We ran rev-vdW-DF2 on Al(CH3)2 adsorbed on Al-terminated RuAl(100) precovered with 1.9 dmbd per nm² (1.61 nm² cell, dmbd: 2,3-dimethylbutadiene) (remark: the program warned about an electronic state) and found that its shortest Al–Ru bond length between adsorbate and surface is 2.56 angstrom, its shortest Al(adsorbate)–Al(surface) bond length is 2.59 angstrom, its shortest C–Al bond length between adsorbate and surface is 2.30 angstrom, its longest aluminum-carbon bond length in the adsorbate is 2.11 angstrom and its internal C-H bond length of the adsorbate is 1.10 angstrom.